Calculations on FeO (space group P21/c) with DFT (r2SCAN) yield a ΔH<sub>f</sub> of -1.25 eV atom⁻¹. Experimentally, FeO (Fm-3m) has a formation enthalpy of -64.62 kcal/mol (298 K).
With DFT (r2SCAN), we obtain for Ca<sub>2</sub>FeO<sub>4</sub> (space group Cmce, no. 64) a K<sub>0</sub> of 136 GPa.
With DFT (r2SCAN), we obtain for AlO(NO<sub>3</sub>) (space group Pnma, no. 62) a ΔH<sub>f</sub> of -1.43 eV atom⁻¹.
With PBEsol+DMFT at 600 K with a fixed double counting, we obtain for Ta<sub>3</sub>Mn<sub>3</sub>C (space group P4/mmm, no. 123) a magnetic-ion share of the DMFT DOS at the gap edge where that share is smaller (0 if gapless or if a wide band sets the gap) of 0.00 %.
Calculations on Bi<sub>2</sub>ZnFeTe<sub>5</sub> (space group Pm, no. 6) with r2SCAN+rVV10 yield a calculated minimum direct band gap of 0.19 eV.
Calculations on HfFe<sub>3</sub>Co<sub>8</sub>Ga<sub>4</sub> (space group R-3m, no. 166) with DFT (r2SCAN) yield a magnetization M of 1.03 μB per atom.
With r2SCAN+U+rVV10, we obtain for Mn<sub>2</sub>VO(PO<sub>4</sub>)<sub>2</sub> (space group I4cm, no. 108) a K<sub>0</sub> of 58 GPa.
With r2SCAN+rVV10, we obtain for InSnSiN<sub>3</sub> (space group Pmn2<sub>1</sub>, no. 31) a calculated E<sub>gap</sub> of 1.47 eV.
With DFT (r2SCAN), we obtain for Pd<sub>8</sub>Si(101) surface (space group I4/mmm, no. 139) a work function Φ of 4.68 eV.
With r2SCAN+rVV10, we obtain for Gd<sub>2</sub>IrO<sub>5</sub> (space group P2<sub>1</sub>/c, no. 14) (remark: the magnetic order is undecided) a magnetization M of 0.12 μB per atom.
Calculations on CaBi<sub>2</sub>TeSe<sub>3</sub> (space group R3m, no. 160) with DFT (r2SCAN) yield a ΔH<sub>f</sub> of -0.92 eV atom⁻¹.
With DFT (r2SCAN), we obtain for Mg<sub>3</sub>Au<sub>2</sub>Al<sub>5</sub> (space group Cm, no. 8) a mean atomic volume of 17.7 Å³/atom.
With r2SCAN+rVV10, we obtain for ordered ReBr<sub>0.5</sub>Cl<sub>3.5</sub> (space group P2/c, no. 13) a tensile modulus of 29 GPa.
Calculations on TiZnSn<sub>6</sub> (space group Fm-3m, no. 225) with DFT (r2SCAN) yield a magnetization M of 0.00 μB per atom.
Calculations on Ni2Cu3 (space group P4132) with DFT (r2SCAN) (remark: the magnetic order is undecided) yield a maximum local moment m<sub>max</sub> of 0.42 μ_B, a magnetisation μ<sub>0M</sub> of 0.15 T, a spin polarization ratio at the Fermi energy (absolute value) of 54 % and an energy advantage of parallel spin alignment over the best alternative arrangement of 2 meV per magnetic atom.
With DFT (r2SCAN), we obtain for Co<sub>5</sub>Al<sub>4</sub>Si (space group P4/mmm, no. 123) a ΔH<sub>f</sub> of -0.52 eV atom⁻¹.
Calculations on Ga<sub>2</sub>IrO<sub>5</sub> (space group C2/c, no. 15) with r2SCAN+rVV10 yield a ΔH<sub>f</sub> of -1.64 eV atom⁻¹.
With r2SCAN+rVV10, we obtain for Ag<sub>5</sub>AlS<sub>4</sub> (space group P2<sub>1</sub>2<sub>1</sub>2<sub>1</sub>, no. 19) a mean atomic volume of 19.9 Å³/atom.
With r2SCAN+rVV10, we obtain for the (211) surface of AsCl<sub>5</sub> (arsenic(V) chloride) (space group P4/nmm, no. 129) (remark: perhaps lowered by a distortion) a γ<sub>surf</sub> of 0.16 J m⁻².
Calculations on Be8SiB4 (space group R3m) with DFT (r2SCAN) yield a magnetization M of 0.00 μB per atom.
With DFT (r2SCAN), we obtain for FeNiAl<sub>2</sub> (space group P4/mmm, no. 123) a modulus of rigidity (G) of 101 GPa and a tensile modulus of 245 GPa.
Calculations on MnFeRu<sub>2</sub> (space group Ama2, no. 40) with DFT (PBEsol) yield a modulus of rigidity (G) of 170 GPa and a tensile modulus of 412 GPa.
Calculations on Ca<sub>3</sub>CSe (space group Cm, no. 8) with DFT (r2SCAN) yield a mean atomic volume of 26.9 Å³/atom.
Calculations on BaMn<sub>2</sub>O<sub>4</sub> (space group I4<sub>1</sub>/a, no. 88) with hybrid DFT (HSE06) yield a calculated minimum direct band gap of 3.72 eV.